N12 predicts that the point defect Pt_Au (12-fold site) in Au5SiSb (P4/mmm) (substitution level 1/20) has a DOS within ~0.4 eV of E_F of 0.280 states/eV per atom.
TPSSh gives the point defect Sb_P in BaSiP2O8 (C2/m) (substitution level 1/8) a calculated width of the largest electronic gap close to E_F of 4.941 eV and a calculated E_gap (HOMO-LUMO) of 4.941 eV.
r2SCAN gives the (110) surface of Zr2FePd (P4/mmm) (4.5 Å film) a net magnetic moment μ of 0.10 Bohr magnetons per atom.
PET-OMAD-S (machine-learned potential) predicts that Mg4Hg2SSe5 (Cm) has a ΔE_f of -0.88 eV atom⁻¹.